formula & system & functional & remark & result \\
\hline
Si-doped Zn2SnO4 (P4122), 6.25% Si_Zn, 1.5×10²¹ cm⁻³ & neutral dopant in a periodic supercell, site coordinated by 4 O, undoped r2SCAN lattice parameters, site symmetry 2, without SOC & TASK on r2SCAN geometries & not checked against measurements; another form is close in energy, and other methods may prefer it & number of free electrons per dopant atom 2 \\
HfS2 (P-3m1) with Cl on 5.56% of the S sites (1.7×10²¹ cm⁻³) & bulk layered crystal, periodic array of neutral dopants, at the undoped r2SCAN+rVV10 lattice, no spin-orbit coupling & HSE06 on r2SCAN+rVV10 geometries & not checked against measurements & number of free electrons per dopant atom 1; calculated host Eg without dopants 1.851 eV \\
heavily doped InSb (F-43m) with 6.25% substitution of Sb by S ([S] = 9.0×10²⁰ cm⁻³) & neutral dopants in a periodic supercell, lattice constants fixed at the undoped r2SCAN+rVV10 values, without SOC & r²SCAN & not checked against measurements & number of free electrons per dopant atom 1 \\
ZnSe:Al (F-43m, [Al] = 1.4×10²¹ cm⁻³, 6.25% of the Zn sublattice) & periodic dopants in the neutral charge state, lattice vectors of the r2SCAN-relaxed undoped host, spin-orbit effects omitted & LAK on r2SCAN geometries & not checked against measurements & number of free electrons per dopant atom 1 \\
Ga-doped MgZnO2 (Pmc2₁), 12.5% Ga_Zn, 2.6×10²¹ cm⁻³ & periodically doped ordered alloy, neutral impurities, r2SCAN cell parameters from before doping, excluding SOC & r²SCAN & not checked against measurements & number of free electrons per dopant atom 1 \\
Br-doped wurtzite CdS (P6₃mc) with Br on 2.78% of the S sites (5.5×10²⁰ cm⁻³) & neutral dopants in a periodic supercell, lattice constants fixed at the undoped r2SCAN+rVV10 values, without SOC & r²SCAN & not checked against measurements & number of free electrons per dopant atom 1 \\
InN (P63mc) with Ge on 6.25% of the In sites (2.0×10²¹ cm⁻³) & periodic array of neutral dopants, at the undoped r2SCAN lattice, no spin-orbit coupling & TASK on r2SCAN geometries & not checked against measurements & number of free electrons per dopant atom 1 \\
InSb (F-43m) with Te on 1.56% of the Sb sites (2.3×10²⁰ cm⁻³) & periodic array of neutral dopants, at the undoped r2SCAN+rVV10 lattice, no spin-orbit coupling & LAK on r2SCAN geometries & not checked against measurements & number of free electrons per dopant atom 1 \\